DFT results

rev-vdW-DF2 predicts that the reaction Ru(cymene)(chd)* → Ru(cyclo[C(CH(CH2)(CH3))CHCHC(CH3)CHCH])(chd)* + H* on Ru(10-15) precovered with 5.9 CO per nm² (1.69 nm² cell, chd: 1,3-cyclohexadiene, cymene: p-cymene) (remark: this method missed its lab check on clean surfaces' barriers; an adsorbate's ring lies on the surface, and has nearly left its metal) has a barrier height from the adsorbed reactant to the transition state of 0.75 eV.